According to r2SCAN, tetragonal LaPtAuSn2 (space group P4/nmm) has an Au 5d orbital occupancy per atom of 9.6, a mean energy of the filled gold 5d states measured from the Fermi level of -4.94 eV, a Sn 5s orbital occupancy per atom of 1.4, a mean energy of the filled tin 5s states measured from the Fermi level of -7.90 eV, a Sn 5p orbital occupancy per atom of 2.8 and a mean energy of the filled tin 5p states measured from the Fermi level of -3.34 eV. At the r²SCAN+rVV10 level, monoclinic CrV2Te2Se4 (space group Pc) shows a Cr 3d orbital occupancy per atom of 5.1, a mean energy of the filled chromium 3d states measured from the Fermi level of -1.89 eV, a V 3d orbital occupancy per atom of 3.8, a mean energy of the filled vanadium 3d states measured from the Fermi level of -2.05 eV, a Te 5s orbital occupancy per atom of 1.8 and a mean energy of the filled tellurium 5s states measured from the Fermi level of -11.25 eV. At the r²SCAN+U level, cubic YZn3Mn4O12 (space group Im-3) shows an Y 4d orbital occupancy per atom of 1.1, a mean energy of the filled yttrium 4d states measured from the Fermi level of -4.21 eV, a Zn 3d orbital occupancy per atom of 9.9, a mean energy of the filled zinc 3d states measured from the Fermi level of -5.92 eV, a Mn 3d orbital occupancy per atom of 4.8 and a mean energy of the filled manganese 3d states measured from the Fermi level of -4.94 eV. At the r2SCAN level, hexagonal La3CrIn3Ge2 (space group P-62m) shows an In 5s orbital occupancy per atom of 1.1, a mean energy of the filled indium 5s states measured from the Fermi level of -5.68 eV, an In 5p orbital occupancy per atom of 2.0, a mean energy of the filled indium 5p states measured from the Fermi level of -2.59 eV, a Ge 4s orbital occupancy per atom of 1.3 and a mean energy of the filled germanium 4s states measured from the Fermi level of -8.36 eV. At the r2SCAN level, Ca(HF)(AsF6)2 (space group P21/c) shows a F 2p orbital occupancy per atom of 5.6 and a VBM-referenced center of mass of the occupied F 2p partial DOS of -1.83 eV. At the r2SCAN level, Y5Rh4Ge10 (space group P4/mbm) shows an Y 4d orbital occupancy per atom of 2.1, a mean energy of the filled yttrium 4d states measured from the Fermi level of -2.74 eV, a Rh 4d orbital occupancy per atom of 8.4, a mean energy of the filled rhodium 4d states measured from the Fermi level of -3.03 eV, a Ge 4s orbital occupancy per atom of 1.4 and a mean energy of the filled germanium 4s states measured from the Fermi level of -8.81 eV. At the r2SCAN level, Ca2ZnSnO5 (space group Cmc21) shows a Zn 3d orbital occupancy per atom of 9.9, a VBM-referenced center of mass of the occupied Zn 3d partial DOS of -4.13 eV, a Sn 5s orbital occupancy per atom of 0.7, a VBM-referenced center of mass of the occupied Sn 5s partial DOS of -6.51 eV, a Sn 5p orbital occupancy per atom of 0.9 and a VBM-referenced center of mass of the occupied Sn 5p partial DOS of -3.86 eV. According to r2SCAN, monoclinic Ag4In2Al (space group Cm) has an Ag 4d orbital occupancy per atom of 9.8, a mean energy of the filled silver 4d states measured from the Fermi level of -5.20 eV, an In 5s orbital occupancy per atom of 1.2, a mean energy of the filled indium 5s states measured from the Fermi level of -5.59 eV, an In 5p orbital occupancy per atom of 2.3 and a mean energy of the filled indium 5p states measured from the Fermi level of -3.93 eV. According to r2SCAN, K2U2MoO10 (space group P21/c) has a Mo 4d orbital occupancy per atom of 3.4, a VBM-referenced center of mass of the occupied Mo 4d partial DOS of -4.66 eV, an O 2p orbital occupancy per atom of 4.6 and a VBM-referenced center of mass of the occupied O 2p partial DOS of -2.62 eV. At the r²SCAN+rVV10 level, monoclinic In5Sn2Bi5 (space group C2/m) shows an In 5s orbital occupancy per atom of 1.5, a mean energy of the filled indium 5s states measured from the Fermi level of -4.44 eV, an In 5p orbital occupancy per atom of 1.6, a Sn 5s orbital occupancy per atom of 1.6, a mean energy of the filled tin 5s states measured from the Fermi level of -6.60 eV and a Sn 5p orbital occupancy per atom of 2.3. At the r²SCAN+U level, triclinic Ag2BiCuF8 (space group P-1) shows an Ag 4d orbital occupancy per atom of 9.6, a mean energy of the filled silver 4d states measured from the Fermi level of -1.78 eV, a Bi 6s orbital occupancy per atom of 1.9, a mean energy of the filled bismuth 6s states measured from the Fermi level of -8.25 eV, a Bi 6p orbital occupancy per atom of 0.9 and a mean energy of the filled bismuth 6p states measured from the Fermi level of -5.23 eV. According to r2SCAN, hexagonal Sc6GaSb2 (space group P-62m) has a Sb 5s orbital occupancy per atom of 1.6, a mean energy of the filled antimony 5s states measured from the Fermi level of -10.24 eV, a Sb 5p orbital occupancy per atom of 4.1 and a mean energy of the filled antimony 5p states measured from the Fermi level of -3.47 eV. According to r2SCAN, rhombohedral Al (space group R-3m) has an Al 3p orbital occupancy per atom of 2.0 and a mean energy of the filled aluminum 3p states measured from the Fermi level of -4.52 eV. According to r2SCAN, triclinic CsIn(HPO4)2 (space group P-1) has a Cs 5p orbital occupancy per atom of 6.0, a VBM-referenced center of mass of the occupied Cs 5p partial DOS of -5.92 eV, an In 5s orbital occupancy per atom of 0.5, a VBM-referenced center of mass of the occupied In 5s partial DOS of -6.27 eV, an In 5p orbital occupancy per atom of 0.8 and a VBM-referenced center of mass of the occupied In 5p partial DOS of -4.60 eV. According to r²SCAN+rVV10, C8H6N2S3 (space group P21/c) has a C 2p orbital occupancy per atom of 2.6, a VBM-referenced center of mass of the occupied C 2p partial DOS of -5.63 eV, a H 1s orbital occupancy per atom of 0.6, a VBM-referenced center of mass of the occupied H 1s partial DOS of -7.15 eV, a N 2p orbital occupancy per atom of 3.7 and a VBM-referenced center of mass of the occupied N 2p partial DOS of -6.53 eV. According to r2SCAN, orthorhombic PdPtZn (space group Cmcm) has a Pd 4d orbital occupancy per atom of 9.4, a mean energy of the filled palladium 4d states measured from the Fermi level of -2.78 eV, a Pt 5d orbital occupancy per atom of 9.2, a mean energy of the filled platinum 5d states measured from the Fermi level of -2.89 eV, a Zn 3d orbital occupancy per atom of 10 and a mean energy of the filled zinc 3d states measured from the Fermi level of -7.18 eV.